Calculated properties

formula	space group	method	remark	mean atomic volume [Å³ per atom]
Sr₄Ni₂Pt₆Si₃Ge₅	No. 42	GGA-PBEsol	-	18.3
RbKPt₂O₄	No. 38	GGA-PBEsol	-	20.8
Heusler TiCo₂Si	-	GGA-PBEsol	-	11.5
La₈Bi₂AsP₃Te₂	No. 12	HSE	-	31.3
Ag₃AuIn₄O₈	No. 166	SevenNet-l3i5+D3(BJ) (machine-learned potential)	-	15.1
La4AuZn2Al	C2/m	PET-OMAD-S (machine-learned potential)	doubtful: this method may have relaxed the cell to another structure than the given one	25.4
La6PdIn2	P-62m	GGA-PBEsol	-	29.8
SrPdAg	Imma	GGA-PBEsol	-	21.0
CrCo₂	No. 63	MEAM (force field)	-	11.2
Be₂Ge₂PSbAs₂	No. 5	PBE0	-	20.3
ZrNbNO₃	No. 4	GGA-PBEsol	-	11.2
ordered Mg₀.₅Hg₀.₅Se	No. 31	WC	-	26.9
W₂MoSe₂S₂Te₂	No. 8	rev-vdW-DF2	-	21.3
Ga2SeS	R3m	r2SCAN+D3(BJ)	-	22.9
InSbTe3	Cm	HSE06+D3(BJ)	-	30.1
Zr8Au4ZnHg3	Immm	PET-OMAD-S (machine-learned potential)	-	19.3